First-principles data

r²SCAN ΔSCF on r²SCAN+rVV10 geometries run on OH/NH-terminated β-Si3N4(0001) with 6.0 OH nm⁻² and 6.0 NH nm⁻², Ta atom (bonded to 5 Cl, and to O of the surface) of intact adsorbed TaCl5, at a coverage of 0.67/nm² (remark: not checked against measurements; the surface is metastable, as it has a lower form; a bond of the surface opens; less sure, as electrons probably drifted into a level that the hole pulls down; less sure for a transition metal in a compound) finished: core-level Ta 4f7/2 binding-energy shift (relative to Ta bonded to 5 Cl in gaseous TaCl5) = -1.56 eV, final-state (screening) part of the Ta 4f7/2 shift (relative to Ta bonded to 5 Cl in gaseous TaCl5) = -1.09 eV
HSE06 run on ordered Hf0.5Zr0.5O2 [No. 7], N_O–Ta_Hf center, polar orthorhombic phase, Hf and Zr in alternate (001) planes, charge -1, spin 1/2, on the O site with 2 Hf and 2 Zr at a mean 2.19 Å, about C1 symmetry, nucleus: Hf with 7 O at 2.03 to 2.29 Å, 3.82 Å from the atom with the most spin finished: net spin on the atom (in its Voronoi cell) = 0.003 electrons, net d spin on the atom (in its PAW sphere) = 0.003 electrons
PBEsol with a finer k-mesh on r²SCAN+rVV10 geometries run on RuAl(110)/FE-ZrO2(001) (Pca2_1)/RuAl(110) junction at zero bias (short circuit), single-domain film of 8 cation layers, sharp interfaces, RuAl (CsCl structure) strained to the film lattice, P relative to cubic fluorite (remark: the same calculation in r2SCAN+rVV10 missed its lab check; includes any change in the interface's bonding) finished: change in the electron barrier on polarization switching (pointing away from the electrode minus toward it) = -0.39 eV
transition-state theory on r²SCAN+rVV10 run on AlN(10-10), with one NH2 on each top Al and one H on each top N, reaction N-H* + AlH3(NEtMe2) → N-AlH2(NEtMe2)* + H2 (first ligand exchange), 0.93 nm² cell (remark: this method missed its lab check on barriers; a higher saddle may lie on the way) finished: log10 of the rate constant of crossing the barrier in s⁻¹ (from the adsorbed state, 100 °C) = 3.3, log10 of the rate constant of crossing the barrier in s⁻¹ (from the adsorbed state, 200 °C) = 5.3, log10 of the rate constant of crossing the barrier in s⁻¹ (from the adsorbed state, 300 °C) = 6.6, log10 of the rate constant of crossing the barrier in s⁻¹ (from the adsorbed state, 400 °C) = 7.5